Computed values

compound  space group  system  functional  remark  result
Co  Fm3̄m  interstitial Br atom, ferromagnetic phase, Br₂ pressure of 1 bar, in the absence of compound formation  RPBE  not checked against measurements; the small cell strains the interstitial, raising its energy  log₁₀ solubility of Br (Br/host atomic ratio) at 100 °C -87.1; log₁₀ solubility of Br (Br/host atomic ratio) at 400 °C -49.8; log₁₀ solubility of Br (Br/host atomic ratio) at 800 °C -32.3
Cu  Fm3̄m  Br trapped at a vacancy, equilibrated vacancies, P_Br₂ = 1 bar, provided no compound phase forms  r2SCAN+rVV10 on rescaled r2SCAN geometries  not checked against measurements  log₁₀ solubility of Br (Br/host atomic ratio) at 100 °C -33.1; log₁₀ solubility of Br (Br/host atomic ratio) at 400 °C -20.1; log₁₀ solubility of Br (Br/host atomic ratio) at 800 °C -14.1
PtAl₂  Fm3̄m  interstitial Br atom, Br pushes one Pt aside and takes its lattice position, Br₂ atmosphere at 1 bar, barring compound formation  PBEsol on rescaled r2SCAN geometries  not checked against measurements; the lowest interstitial has a host atom off its site, which may take a high barrier to reach; in the undisturbed crystal it would dissolve less, bind to vacancies much more strongly and perhaps move faster  log₁₀ solubility of Br (Br/host atomic ratio) at 100 °C -15.2; log₁₀ solubility of Br (Br/host atomic ratio) at 400 °C -10.1; log₁₀ solubility of Br (Br/host atomic ratio) at 800 °C -7.6
Ti₅Si₃  P6₃/mcm  interstitial Br atom, in equilibrium with Br₂ at 1 bar, compound phases excluded  PBEsol on rescaled r2SCAN geometries  not checked against measurements  log₁₀ solubility of Br (Br/host atomic ratio) at 800 °C -3.0
Pd  Fm3̄m  interstitial Br atom, p(HBr) = p(H₂) = 1 bar, assuming no compound formation  DFT (r2SCAN)  not checked against measurements; run without spin, though r2SCAN would give the crystal moments; the small cell strains the interstitial, raising its energy  log₁₀ solubility of Br (Br/host atomic ratio) at 100 °C -66.4; log₁₀ solubility of Br (Br/host atomic ratio) at 400 °C -39.2; log₁₀ solubility of Br (Br/host atomic ratio) at 800 °C -26.6